DFT results

| crystal | symmetry | system | method | remark | me* [m₀] |
|---|---|---|---|---|---|
| CdF2 (cadmium fluoride) | - | 2D form | DFT-LDA | - | 0.54 |
| CaZn3O4 | Pmm2 | - | mBJ | - | 0.41 |
| InAl5N6 | Cm | -1.5% uniaxial strain along [100] | GGA-PBEsol | - | 0.29 |
| InBAl2N4 | Pm | - | mBJ | - | 0.33 |
| gallium bromide Ga4Br7 | R-3m | - | GGA-PBEsol | - | 0.47 |
| InAlPAs | Pmm2 | +2% uniaxial strain along [100] | GGA-PBE | - | 0.11 |
| scandium bismuth iron oxide ScBi2FeO6 | R3 | -1.2% uniaxial strain along [0001] | GGA-PBEsol | doubtful | 3.48 |
| Ge3Si3N8 | Pm | -2.4% biaxial strain in the (100) plane | GGA-PBE | - | 0.38 |